Computed values

Task: estimate the r²SCAN result for the (10-10) facet of Ti$_{6}$NO [P-31c] (8.9 Å film).
Answer: mean distance to the nearest neighbour 2.041 Å, distance between the film's outermost nuclei 7.268 Å and shortest distance between two atoms 1.953 Å

Q: What does r²SCAN give for the (100) facet of Ga$_{2}$In$_{3}$P$_{5}$ [C2] (4.5 Å film)?
A: The mean distance to the nearest neighbour is 2.385 Å, the distance between the film's outermost nuclei is 3.357 Å and the shortest distance between two atoms is 2.209 Å.

Q: What does GGA-PBEsol give for a (10-11) film of BaGa3 (about 7 Å thick, with Al for the outermost Ga)?
A: The mean distance to the nearest neighbour is 2.850 Å, the height between the outermost atoms is 6.096 Å and the distance from a replaced site to the nearest atom of the rest of the film is 2.666 Å.

Task: estimate the GGA-PBEsol result for a (100) surface slab of Ir$_{8}$Mo (about 8 Å thick ({110} on the underlying cubic axes), with Pt for the outermost Ir).
Answer: mean distance to the nearest neighbour 2.647 Å, height between the outermost atoms 6.708 Å and distance from a replaced site to the nearest atom of the rest of the film 2.628 Å

Task: estimate the r²SCAN result for the (110) facet of ZnIr$_{3}$Ru$_{2}$ [P4/mmm] (3.8 Å film).
Answer: mean distance to the nearest neighbour 2.507 Å, distance between the film's outermost nuclei 2.693 Å and shortest distance between two atoms 2.422 Å

Q: What does r²SCAN give for the (100) facet of In$_{2}$PdPtBa [P4/nmm] (9.5 Å film)?
A: The mean distance to the nearest neighbour is 2.780 Å, the distance between the film's outermost nuclei is 7.855 Å and the shortest distance between two atoms is 2.668 Å.

Task: estimate the r²SCAN result for the (010) facet of Tl$_{5}$LaTe$_{4}$ [C2/m] (4.6 Å film).
Answer: mean distance to the nearest neighbour 3.134 Å, distance between the film's outermost nuclei 3.800 Å and shortest distance between two atoms 3.069 Å

Task: estimate the GGA-PBEsol result for a (001) film of BaNiSi (about 8 Å thick (on the ordered crystal's own axes), with Pb for the outermost Si).
Answer: mean distance to the nearest neighbour 2.582 Å, height between the outermost atoms 7.292 Å and distance from a replaced site to the nearest atom of the rest of the film 2.527 Å

Task: estimate the HSE result for the (100) facet of VNbO$_{5}$ [P4/nmm] (6.8 Å film).
Answer: mean distance to the nearest neighbour 1.713 Å, distance between the film's outermost nuclei 6.441 Å and shortest distance between two atoms 1.565 Å

Q: What does GGA-PBEsol give for the (10-10) facet of Ag$_{5}$Se [P-62m] (17.5 Å film)?
A: The mean distance to the nearest neighbour is 2.774 Å, the distance between the film's outermost nuclei is 16.84 Å and the shortest distance between two atoms is 2.598 Å.

Q: What does r²SCAN give for the (110) facet of Sn$_{4}$NiLa$_{2}$ [Amm2] (6.4 Å film)?
A: The mean distance to the nearest neighbour is 2.773 Å, the distance between the film's outermost nuclei is 5.139 Å and the shortest distance between two atoms is 2.545 Å.

Q: What does r2SCAN+D3(BJ) give for a nanosheet of Sb$_{4}$S$_{2}$SeTe$_{3}$ [Cm] (2 layers)?
A: The mean distance to the nearest neighbour is 2.788 Å, the height between the outermost atoms is 17.16 Å and the mean spacing of the layers is 9.982 Å.

Task: estimate the HSE result for the (110) facet of CuScSrSeTe$_{2}$ [Cmcm] (7.9 Å film).
Answer: mean distance to the nearest neighbour 2.607 Å, distance between the film's outermost nuclei 7.314 Å and shortest distance between two atoms 2.355 Å

Task: estimate the GGA-PBEsol result for a (110) surface slab of SnVTi$_{2}$ (about 12 Å thick (on the ordered crystal's own axes), with Si for the outermost Sn).
Answer: mean distance to the nearest neighbour 2.653 Å, height between the outermost atoms 9.421 Å and distance from a replaced site to the nearest atom of the rest of the film 2.782 Å

Task: estimate the GGA-PBEsol result for the (110) facet of ErS (erbium monosulfide) [Fm-3m] (9.7 Å film) (remark: not the ground state).
Answer: mean distance to the nearest neighbour 2.692 Å, distance between the film's outermost nuclei 7.832 Å and shortest distance between two atoms 2.628 Å

Q: What does r²SCAN give for the (10-10) facet of GaZnNi$_{2}$Sc$_{4}$ [R-3m] (3.9 Å film)?
A: The mean distance to the nearest neighbour is 2.566 Å, the distance between the film's outermost nuclei is 2.972 Å and the shortest distance between two atoms is 2.363 Å.

Task: estimate the HSE result for the (110) facet of MoHfO$_{4}$ [I4$_{1}$/amd] (7.0 Å film).
Answer: mean distance to the nearest neighbour 2.021 Å, distance between the film's outermost nuclei 5.412 Å and shortest distance between two atoms 1.982 Å

Q: What does r²SCAN give for the (100) facet of In$_{2}$Pd$_{7}$Ba$_{3}$ [C2/m] (4.7 Å film)?
A: The mean distance to the nearest neighbour is 2.826 Å, the distance between the film's outermost nuclei is 3.556 Å and the shortest distance between two atoms is 2.675 Å.

Q: What does r²SCAN give for the (11-20) facet of Cd$_{2}$SSe [P3m1] (4.2 Å film)?
A: The mean distance to the nearest neighbour is 2.500 Å, the distance between the film's outermost nuclei is 2.712 Å and the shortest distance between two atoms is 2.468 Å.

Q: What does r²SCAN give for the (100) facet of Pt$_{2}$MnSc [I4/mmm] (4.1 Å film)?
A: The mean distance to the nearest neighbour is 2.747 Å, the distance between the film's outermost nuclei is 2.303 Å and the shortest distance between two atoms is 2.738 Å.

Q: What does r²SCAN give for the (100) facet of BiPd$_{4}$Pt$_{4}$ [I4/mmm] (4.2 Å film)?
A: The mean distance to the nearest neighbour is 2.706 Å, the distance between the film's outermost nuclei is 2.731 Å and the shortest distance between two atoms is 2.595 Å.

Q: What does GGA-PBEsol give for the (11-20) facet of Al$_{3}$NbTi$_{2}$ [P-3m1] (6.8 Å film)?
A: The mean distance to the nearest neighbour is 2.674 Å, the distance between the film's outermost nuclei is 4.874 Å and the shortest distance between two atoms is 2.613 Å.

Task: estimate the HSE result for the (010) facet of AuNa$_{2}$RbO$_{2}$ [Pnnm] (10.1 Å film).
Answer: mean distance to the nearest neighbour 2.242 Å, distance between the film's outermost nuclei 9.603 Å and shortest distance between two atoms 2.001 Å

Q: What does GGA-PBEsol give for the (100) facet of Ag$_{2}$MgGeSe$_{4}$ [I-4] (5.9 Å film)?
A: The mean distance to the nearest neighbour is 2.438 Å, the distance between the film's outermost nuclei is 4.374 Å and the shortest distance between two atoms is 2.351 Å.

Task: estimate the r²SCAN result for the (10-10) facet of CaSrGe [P-62m] (13.9 Å film).
Answer: mean distance to the nearest neighbour 3.085 Å, distance between the film's outermost nuclei 13.43 Å and shortest distance between two atoms 2.892 Å

Q: What does HSE give for the (100) facet of Zn$_{2}$Cd$_{3}$S$_{2}$Te$_{3}$ [Imm2] (4.3 Å film)?
A: The mean distance to the nearest neighbour is 2.508 Å, the distance between the film's outermost nuclei is 3.965 Å and the shortest distance between two atoms is 2.249 Å.

Q: What does r²SCAN give for the (110) facet of Mo$_{3}$V$_{5}$ [P4/mmm] (6.4 Å film)?
A: The mean distance to the nearest neighbour is 2.567 Å, the distance between the film's outermost nuclei is 4.335 Å and the shortest distance between two atoms is 2.531 Å.

Task: estimate the GGA-PBEsol result for a (101) film of Zr6C2N (about 10 Å thick ({301} on the underlying tetragonal axes), with Si for the outermost C).
Answer: mean distance to the nearest neighbour 2.298 Å, height between the outermost atoms 9.901 Å and distance from a replaced site to the nearest atom of the rest of the film 2.638 Å

Q: What does r2SCAN+D3(BJ) give for a nanosheet of Pd$_{3}$PtSe$_{8}$ [C2/m] (1 layer)?
A: The mean distance to the nearest neighbour is 2.502 Å, the height between the outermost atoms is 2.666 Å and the lattice constant a is 7.343 Å.

Task: estimate the r²SCAN result for the (110) surface of RhCu4Al5 [P4/m] (18.6 Å film).
Answer: mean distance to the nearest neighbour 2.524 Å, distance between the film's outermost nuclei 17.50 Å and shortest distance between two atoms 2.449 Å

Task: estimate the GGA-PBEsol result for the (110) facet of Bi$_{3}$AgO$_{4}$Br$_{2}$ [Amm2] (7.8 Å film).
Answer: mean distance to the nearest neighbour 2.320 Å, distance between the film's outermost nuclei 6.809 Å and shortest distance between two atoms 2.073 Å

Q: What does GGA-PBEsol give for a (100) film of HfTi2Al2 (about 7 Å thick (on the ordered crystal's own axes), with In for the outermost Al)?
A: The mean distance to the nearest neighbour is 2.734 Å, the height between the outermost atoms is 6.164 Å and the distance from a replaced site to the nearest atom of the rest of the film is 2.810 Å.